DFT results

Mg5Rh6Bi (C2/m, No. 12), V(Mg)× (site 2 of 3), 36-atom supercell / DFT (PBEsol) / DOS within ~0.4 eV of EF 0.515 states/eV per atom
O2I (P2_1/c, No. 14), V(O)× (site 3 of 4), O-rich limit, 24-atom supercell / r2SCAN+D3(BJ) / energy of formation 1.03 eV